## Cu<sub>2</sub>Sn<sub>2</sub>Sr (space group #12), +2% uniaxial strain parallel to [001]
r2SCAN meta-GGA results
softest optical mode frequency at q = 0 (negative if unstable): 94.08 cm⁻¹

## MgPdTe (space group #216)
DFT-LDA results
electronic density of states near the Fermi level (within about 0.2 eV): 0.104 states/eV per atom

## SrCP2 (space group R-3m)
PET-OMAD-S (machine-learned potential) results
remark: without LO-TO splitting
highest phonon wavenumber at q = 0 (without LO–TO splitting): 1266 cm⁻¹

## AsGa<sub>4</sub>P<sub>2</sub>Sb (space group #111)
GFN1-xTB (tight binding) results
bulk modulus: 63 GPa

## Ag<sub>2</sub>Al<sub>2</sub>S<sub>2</sub>SeTe (space group #1)
HSE06 hybrid DFT results
theoretical direct gap E<sub>g</sub>,dir: 2.464 eV

## AlAs<sub>3</sub>In<sub>4</sub>Sb<sub>2</sub> (space group #160), (0001) plane strained biaxially by -1.5%
r2SCAN meta-GGA results
softest optical mode frequency at q = 0 (negative if unstable): 28.25 cm⁻¹

## Bi<sub>6</sub>Ca<sub>4</sub>O<sub>13</sub> (space group #38), under 20 GPa pressure
HSE06 hybrid DFT results
remark: without LO-TO splitting
highest phonon wavenumber at q = 0 (without LO–TO splitting): 783 cm⁻¹

## CuIr<sub>2</sub>Ta (space group #139), (001) plane strained biaxially by -1.6%
PET-MAD-S 1.6 (machine-learned potential) results
volume: 14.5 Å^3/atom